Simulation summary

Q: What does r²SCAN give for a dilute W solute in AlB2-type TaB2 (P6/mmm) (remark: it replaces Ta)?
A: The solution energy referenced to the solute chemical potential at saturation is 0.94 eV, the volume change ΔV is -1.1 Å³ per solute atom and the binding energy E$_b$ of the most strongly bound adjacent solute–vacancy pair is 0.15 eV.

Task: estimate the r2SCAN+rVV10 with HSE06 band edges result for interstitial H in VOF3 (P21/c).
Answer: zero-phonon energy for hole capture at a centre of charge 0 3.61 eV, relaxation energy E$_{rel}$ (hole capture, initial charge 0) 0.57 eV, average phonon energy for hole capture in charge state 0 75 meV, Huang–Rhys factor (lower bound) for hole capture in the 0 charge state 7.6, classical hole capture barrier from the configuration coordinate diagram (initial charge 0) 4.08 eV and photoluminescence peak energy for radiative recombination of a valence-band hole with the defect in charge state 0 3.05 eV